DFT results

With r2SCAN, we obtain for tetragonal TbIrSi3 in I4mm a formation energy of -0.84 eV atom⁻¹.
With r2SCAN, we obtain for tetragonal MnNiIr2 in I4/mmm an average imaginary part of the interband relative permittivity (800–2500 nm) of 75.